Simulation summary

With r2SCAN molecular dynamics, we obtain for the recoil ejection of HfF4 from the surface of rearranged form of fluorinated monoclinic HfO2(-111), with F, then modified (O replaced by 2 F: 4.6 per nm²) (outward-normal kick to the whole HfF4 group incl. shared ligands, 2 Hf-F and 2 F-Hf bonds to the surface, Hf 1.26 Å below the highest atom, 1.31 nm² cell, 0 K, single trajectory at 4.253 eV recoil) (remark: may be off, as the trajectory didn't conserve energy well) a rise of the HfF4 (at 32.04 fs) of 0.53 Å, a rise of the HfF4 (at 71.04 fs) of 1.03 Å, a rise of the HfF4 (at 119.04 fs) of 1.51 Å, a rise of the HfF4 (at 185.04 fs) of 2.02 Å, a rise of the HfF4 (at 263.04 fs) of 2.50 Å and a rise of the HfF4 (at 359.03 fs) of 3.01 Å.